DFT results

Calculations on the reaction Ni(tmeda)Cl2* + SiH3* → Ni(tmeda)Cl* + SiH3Cl* on Ni/Si-terminated NiSi(010) (axes b < a < c) (tmeda: tetramethylethylenediamine) with harmonic transition-state theory on rev-vdW-DF2 (remark: this method missed its lab check on barriers; the path may rise further; only an estimate, as no saddle converged) yield a log10 of the reverse rate constant in s⁻¹ at 300 °C, per site at unit coverages of 8.0. Calculations on the reaction Mo((CH3)3CN)2Cl* + Al(CH3)3Cl* → Mo((CH3)3CN)2(CH3)Cl* + Al(CH3)2Cl* on Mo(110) with harmonic transition-state theory on RPBE//rev-vdW-DF2 (remark: a ligand is bound by another atom than usual; the path may rise further; only an estimate, as no saddle converged; further bonds break past the saddle) yield a log10 of the reverse rate constant in s⁻¹ at 300 °C, per site at unit coverages of 2.6. With harmonic transition-state theory on rev-vdW-DF2, we obtain for WF6(a) + Si(CH3)3(a) → WF5(a) + SiF(CH3)3(a) on a W(110) surface (remark: this method missed its lab check on barriers; the path may rise further; a lower path, on which other bonds change too, may exist; only an estimate, as no saddle converged; further bonds break past the saddle) a log10 of the reverse rate constant in s⁻¹ at 300 °C, per site at unit coverages of -5.8. Calculations on N(CH3)2* dissociation into CH3NCH2* and H* on Al-terminated Al3Ti(110) with 11.4 preadsorbed C atoms per nm² (1.4 nm² cell) with harmonic transition-state theory on rev-vdW-DF2 (remark: this method missed its lab check on clean surfaces' barriers; the surface itself rearranges; the barrier may be too high, as the path starts above the reactants' lowest state; may include a further rebuilding of the surface) yield a log10 of the reverse rate constant in s⁻¹ at 300 °C, per site at unit coverages of 6.7.